Calculated properties

| Compound | Case | Functional | Remark | Reaction energy to the adsorbed products, relative to the separated reactants [eV] |
|---|---|---|---|---|
| monoclinic HfO₂(001) (aminated, bridging NH₂: 3.8 nm⁻², bridging OH: 3.8 nm⁻²) | reaction MoO2Cl2 → MoO2Cl(H)* + Cl* (addition of the surface's O-H to its oxo ligand, with what it took from the surface in brackets, in which further bonds part too), in-plane cell area 1.06 nm² | r2SCAN+rVV10 | not checked against measurements; other bonds change too; the slab has a lower form | -1.78 |